Calculated properties

Calculations on a (1 0 1) slab of tetragonal NaAlTe2 [I-42d] (against: water) with band alignment in G0W0 (on r2SCAN's bands) (remark: from the mean of two faces 0.4 eV apart; about 0.4 eV more on a face of like energy) yield a height of the G0W0 conduction band minimum above the proton reduction level at pH 7 of 1.11 eV.